{"formula": "Ni7Mg3B2", "sg": "R-3m", "xc": "r2SCAN", "bulk modulus [GPa]": 146}
{"formula": "Re2NiAl2", "sg": "I4/mmm", "xc": "r2SCAN", "bulk modulus [GPa]": 234}
{"formula": "Ti3LiC2", "sg": "P63/mmc", "case": "spin-unpolarized", "xc": "r2SCAN", "bulk modulus [GPa]": 87}
{"formula": "Y6Se9S2", "sg": "Pm", "xc": "r2SCAN", "bulk modulus [GPa]": 75}
{"formula": "B3 aluminum antimonide", "expt.": "bulk modulus 59.3 GPa (sphalerite, 300 K, from elastic constants, ultrasonic wave propagation)", "xc": "r2SCAN+rVV10", "bulk modulus [GPa]": 57}
{"formula": "Ru7Sc4SiAs5", "sg": "I4mm", "xc": "r2SCAN", "bulk modulus [GPa]": 183}
{"formula": "BiIrS", "sg": "Pca21", "case": "no spin", "xc": "r2SCAN+rVV10", "bulk modulus [GPa]": 145}
{"formula": "ScLu2Te3", "sg": "R-3", "xc": "r2SCAN", "bulk modulus [GPa]": 66}
{"formula": "Mo2VB6", "sg": "R-3m", "xc": "r2SCAN", "bulk modulus [GPa]": 307}
{"formula": "InNbNi2", "sg": "Fm-3m", "xc": "r2SCAN", "bulk modulus [GPa]": 183}
{"formula": "ReW3Hf2", "sg": "P63/mmc", "xc": "r2SCAN", "bulk modulus [GPa]": 243}
{"formula": "GaPd3", "sg": "Pnma", "xc": "PBE", "bulk modulus [GPa]": 150}